the CH3C(CH)CH2* + O* → CH2C(CH)CH2* + OH* step on the (10-15) surface of Ru was studied in harmonic transition-state theory on RPBE//rev-vdW-DF2, where its log10 of the forward rate constant in s⁻¹ (200 °C, per site at unit coverages) equals -5.6, its log10 of the forward rate constant in s⁻¹ (300 °C, per site at unit coverages) equals -2.5, its log10 of the forward rate constant in s⁻¹ (400 °C, per site at unit coverages) equals -0.3 and its log10 of the backward rate constant in s⁻¹ (300 °C, per site at unit coverages) equals -2.9.
the reaction Rh(acac)(cod)* + O* → Rh(acac)* + cyclo[CH(O)CH2CH2CHCHCH2CH2CH]* on Rh(211) (acac: acetylacetonate, cod: 1,5-cyclooctadiene) was studied in harmonic transition-state theory on r2SCAN+rVV10//rev-vdW-DF2 (remark: the same calculation in rev-vdW-DF2 missed its lab check on barriers; the saddle is only one stage's, and another may be higher; a much lower path may exist; DFT didn't follow the whole path; the slab's lower magnetic state isn't used), where its log10 of the forward rate constant in s⁻¹ (200 °C, per site at unit coverages) equals -16.9, its log10 of the forward rate constant in s⁻¹ (300 °C, per site at unit coverages) equals -11.8, its log10 of the forward rate constant in s⁻¹ (400 °C, per site at unit coverages) equals -8.2 and its log10 of the backward rate constant in s⁻¹ (300 °C, per site at unit coverages) equals -16.1.
the surface reaction CCCH(O)O_ads → HCOO_ads + C2_ads over Mo(321) was studied in harmonic transition-state theory on r2SCAN+rVV10//rev-vdW-DF2 (remark: the same calculation in rev-vdW-DF2 missed its lab check on barriers), where its log10 of the forward rate constant in s⁻¹ (200 °C) equals 9.8, its log10 of the forward rate constant in s⁻¹ (300 °C) equals 10.5, its log10 of the forward rate constant in s⁻¹ (400 °C) equals 10.9 and its log10 of the backward rate constant in s⁻¹ (300 °C, per site at unit coverages) equals 5.8.